We ran r²SCAN on H interstitial in low-density amorphous InGaZnO4 (5.53 g/cm³) (q = 0, H–Zn = 1.79 and 1.82 Å, nearest O at 2.42 Å from H) (remark: a learned potential made the glass) and found that its net charge on H by Bader partitioning is -0.14 e.